First-principles data

formula & space group & system & theory & remark & result \\
\hline
amorphous oxide with a metal composition of In:Ga:Zn = 1:3:6 & - & H atom (of a hydroxyl; nearest O at 0.990 and 1.81 Å; its O has In at 2.10 Å (which has 5 O), Zn at 2.26 Å (5 O), In at 2.28 Å (5 O)) at an O vacancy holding two H (charge +2; as one H on metal and a hydroxyl; the missing O was bonded to 3 In and 1 Zn; nearest metals In at 2.2 Å, In at 2.4 Å, Zn at 2.5 Å, In at 3.1 Å and In at 3.2 Å) & LAK on r²SCAN geometries & such values missed their lab check, which had only other elements; a learned potential made the glass & nuclear quadrupole coupling constant C_Q of ²H 0.221 MHz; EFG asymmetry parameter η 0.02 \\
monoclinic hafnium oxide & P2_1/c & complex of Si substituting for Hf and W substituting for Hf, net spin 1 μB at charge +3 and 0 μB at charge +2 & DD-r²SCAN & the same atoms are lower as another defect; such values missed their lab check & effective phonon energy ħΩ in charge state +3, along the +3/+2 configuration coordinate 27 meV; Franck–Condon relaxation energy in charge state +2 after a vertical transition from charge state +3 1.48 eV; electron–phonon coupling strength (Huang–Rhys factor) in charge state +2, from the geometry of charge state +3 43; effective phonon energy ħΩ in charge state +2, along the +3/+2 configuration coordinate 30 meV; emission bandwidth at 0 K for electron capture by a center of charge +3 0.58 eV \\
amorphous oxide with a metal composition of In:Ga:Zn = 1:4:1 & - & O atom (neighbours Ga at 1.84 Å (which has 4 O), Zn at 1.98 Å (4 O), Zn at 2.09 Å (4 O), Zn at 2.16 Å (4 O)), defect-free, quenched sample 8, 1 eV broadening, energy scale calibrated to ZnO's measured peak & LAK with a full core hole on r²SCAN geometries & not checked against measurements; a learned potential made the glass & O K-edge σ_abs at peak 1 of 3 1.11 Mb; X-ray absorption cross-section σ at the 2nd of 3 O K-edge peaks 0.90 Mb; O K-edge absorption cross section at the 3rd of 3 peaks 0.33 Mb \\
bare (111) facet of bixbyite-structured In2O3 & - & reaction InCl3* + PMe3(g) → InCl3(PMe3)* at a top In atom (originally bonded to 5 O), 1.78 nm² cell & ωB97M-V//r²SCAN+rVV10 & not checked against measurements; a state may be metastable; the last uptake includes an O atom's return to its site & reaction energy for uptake of the ligand -1.01 eV \\
reactant complex of the gas-phase abstraction Co(acac)2 + NH2 → Co(CH3C(O)CHC(CH2)O)(acac) + NH3 & - & quintet; acac: acetylacetonate & ωB97M-V//ωB97X-D3(BJ) & not checked against measurements & 298 K enthalpy referenced to the isolated reactants -51.0 kJ/mol \\
shorted FeCAP made of (001)-oriented Pca21 HfO2 and W(110) electrodes & - & 8 cation planes thick, bcc W strained to fit the film, abrupt single-domain model, polarization counted from cubic fluorite, with 1/2 O added for each outermost cation at its top interface, polarized away from the top interface & RPBE on r²SCAN+rVV10 geometries & not checked against measurements & out-of-plane electric field in the film (negative when opposite to the polarization) 1.8 MV/cm \\
nitrogen on the oxygen site near the interface of a-HfO2 on a-SiO2 & - & 1.3 Å into the amorphous HfO2 from interface 1, at a site bonded to 3 Hf & DFT-HSE06 & one site in one model; includes a wider rearrangement of the stack; this method missed its lab check & (+2/-1) charge transition level above the VBM of amorphous HfO2 2.18 eV; conduction band minimum of amorphous HfO2 minus the (+2/-1) charge transition level 3.38 eV; (+2/-1) charge transition level above the VBM of amorphous SiO2 2.99 eV; conduction band minimum of amorphous SiO2 minus the (+2/-1) charge transition level 4.48 eV \\
amorphous In-Ga-Zn oxide (In:Ga:Zn = 2:3:1) & - & Ga atom (with a share of the trapped electrons; neighbours O at 1.86, 1.88 and 1.94 Å; nearest metal In at 3.07 Å; 1.67 Å from the defect) at an O vacancy (charge 0; the missing O was bonded to 2 In and 2 Ga; nearest metals Ga at 1.7 Å, In at 1.9 Å, Ga at 2.6 Å, In at 2.7 Å and Ga at 3.6 Å) & DFT-r2SCAN & not checked against measurements; a learned potential made the glass; with the core hole its sign may differ & initial-state chemical shift of the Ga 1s binding energy from its mean in the defect-free film -0.33 eV; initial-state Ga 1s core-level shift (CLS) from the same atom's binding energy in the pristine structure 0.10 eV \\
amorphous oxide with a metal composition of In:Ga:Zn = 5:1:6 & - & O atom (bonded to 2 In and 1 Zn at 1.90 to 2.14 Å), defect-free, quenched sample 5 & DFT-r2SCAN & such values missed their lab check; a learned potential made the glass & C_Q (e²qQ/h) of ¹⁷O 2.73 MHz; EFG asymmetry parameter η 0.67 \\
platinum dialuminide & Fm-3m & O in an interstitial position, under 1 bar each of H2O and H2, if no compound forms & PBEsol on rescaled r²SCAN geometries & not checked against measurements; the lowest interstitial has a host atom off its site, which may take a high barrier to reach; in the undisturbed crystal it would dissolve less, bind to vacancies more strongly and perhaps move faster; beyond the dilute limit, so only a formal value & log10 of the oxygen solubility (atoms per host atom) at 400 °C -1.9; log10 of the oxygen solubility (atoms per host atom) at 800 °C -1.2 \\
CoSi2 & Fm-3m & Rh migration by the vacancy mechanism, on Co's site, paired with a vacancy of Co & PBEsol on r²SCAN geometries & the same calculation in r2SCAN missed its lab check; an upper bound & extrinsic diffusion activation energy (fixed vacancy concentration) 2.41 eV \\
nickel monosilicide (001) & Pnma & MnP-type structure, axes b < a < c, 16.7 Å slab, cut between atomic planes 0.93 Å apart, with Si outermost on both sides, reconstructed in a cell of 5.11 × 6.69 Å, for the Ni atom 0.65 Å below the outermost atom & DFT-r2SCAN & - & q_Bader -0.62 e; d_min(Ni-Si) 2.212 Å \\